Simulation summary

*Rh(CH2CHCH2)3 + *O → *Rh(CH2CHCH2)2(CH2CHCH) + *OH on Rh(111) by harmonic transition-state theory on rev-vdW-DF2 (remark: this method missed its lab check on barriers; a lower path, on which other bonds change too, may exist) -> log10 of the site-normalized forward rate constant in s⁻¹ at unit coverages, 200 °C 6.3, log10 of the site-normalized forward rate constant in s⁻¹ at unit coverages, 300 °C 7.5, log10 of the site-normalized forward rate constant in s⁻¹ at unit coverages, 400 °C 8.4, log10 of the reverse rate coefficient in s⁻¹ per surface site at 300 °C, for unit coverages of the reacting species -10.7